First-principles data

Within DFT-PBEsol, Cs6YSc2As3Se3 (space group P-62m) (remark: doubtful: the cell and its end members may not have kept one structure) is found to have a Cs₂YAsSe–Cs₂ScAsSe mixing energy (P6̄m2 endmembers as reference) of -2.315 meV/atom.